Formula & Symmetry & Case & Functional & Remark & Electron effective mass [mₑ] \\
\hline
HfP2S6 & Fdd2 & -0.5% biaxial strain in the (001) plane & PBEsol & doubtful & 1.73 \\